Computed values

Q: What does PET-MAD-S 1.6 (machine-learned potential) give for monoclinic BiSbSeTe2 (Cm) (remark: without LO-TO splitting)?
A: The ω_max(Γ) is 174 1/cm.

Q: What does MACE-MPA-0 (machine-learned potential) give for Ag2In3 (P-3m1) (remark: without LO-TO splitting)?
A: The ω_max(Γ) is 129 1/cm.

Task: estimate the DFT-PBE result for monoclinic TiHfSi4 (P2/c) (remark: without LO-TO splitting).
Answer: ω_max(Γ) 397 1/cm

Q: What does DFT-PBEsol give for Ti5Te2Se2 (C2/m) (remark: without LO-TO splitting)?
A: The ω_max(Γ) is 307 1/cm.

Task: estimate the PET-MAD-S 1.6 (machine-learned potential) result for In3Ga2P3As2 (Cm) (remark: without LO-TO splitting).
Answer: ω_max(Γ) 347 1/cm

Task: estimate the DFT-PBEsol result for hexagonal Ti2SiGe (P-6m2) (remark: without LO-TO splitting).
Answer: ω_max(Γ) 410 1/cm

Task: estimate the MEAM (force field) result for monoclinic Pd2Co3 (C2/m) (remark: without LO-TO splitting).
Answer: ω_max(Γ) 309 1/cm

Task: estimate the PET-MAD-S 1.6 (machine-learned potential) result for rhombohedral PbMgSeTe (R3m) (remark: without LO-TO splitting).
Answer: ω_max(Γ) 204 1/cm

Task: estimate the PET-OMat-S (machine-learned potential) result for orthorhombic Pt2GeSi (Pmn2_1) (remark: without LO-TO splitting).
Answer: ω_max(Γ) 384 1/cm

Q: What does EAM (force field) give for cubic CoMoTa2 (Fm-3m) (remark: without LO-TO splitting)?
A: The ω_max(Γ) is 197 1/cm.

Q: What does PET-OMat-S (machine-learned potential) give for monoclinic MoW2Si4Ge2 (C2) (remark: without LO-TO splitting)?
A: The ω_max(Γ) is 397 1/cm.

Q: What does SevenNet-l3i5 (machine-learned potential) give for trigonal NbHfCN (P3m1) (remark: without LO-TO splitting)?
A: The ω_max(Γ) is 798 1/cm.

Task: estimate the MACE-MPA-0 (machine-learned potential) result for rhombohedral Al4PAsSb2 (R3m) (remark: without LO-TO splitting).
Answer: ω_max(Γ) 386 1/cm

Task: estimate the PBE+D3(BJ) result for monoclinic Sn2TaS5Se (Cm) (remark: without LO-TO splitting).
Answer: ω_max(Γ) 356 1/cm

Task: estimate the DFT-PBE result for tetragonal Na3PSe4 (sodium tetraselenophosphate) (P-42_1c) (remark: without LO-TO splitting).
Answer: ω_max(Γ) 427 1/cm

Q: What does MACE-MPA-0 (machine-learned potential) give for orthorhombic NiPt2Co (Pmmm) (remark: without LO-TO splitting)?
A: The ω_max(Γ) is 206 1/cm.

Task: estimate the DFT-PBE result for Sc2Nb2AuAg (Cm) (remark: without LO-TO splitting).
Answer: ω_max(Γ) 267 1/cm

Q: What does SevenNet-0 (machine-learned potential) give for monoclinic Ni2CoFe3 (C2/m) (remark: without LO-TO splitting)?
A: The ω_max(Γ) is 267 1/cm.

Q: What does DFT-PBEsol give for orthorhombic CdPbSe2 (Pmn2_1) (remark: without LO-TO splitting)?
A: The ω_max(Γ) is 167 1/cm.

Task: estimate the DFT-PBE result for BePdF6 (R-3) (remark: without LO-TO splitting).
Answer: ω_max(Γ) 571 1/cm

Task: estimate the DFT-PBE result for monoclinic BiScLi2S4 (C2/m) (remark: without LO-TO splitting).
Answer: ω_max(Γ) 306 1/cm

Task: estimate the SevenNet-0+D3(BJ) (machine-learned potential) result for hexagonal GaInS2 (P6_3mc) (remark: without LO-TO splitting).
Answer: ω_max(Γ) 318 1/cm

Task: estimate the DFT-PBEsol result for hexagonal MoZrN2 (P-6m2) (remark: without LO-TO splitting).
Answer: ω_max(Γ) 572 1/cm

Task: estimate the EAM (force field) result for orthorhombic Mo3Ta2 (Fmmm) (remark: without LO-TO splitting).
Answer: ω_max(Γ) 265 1/cm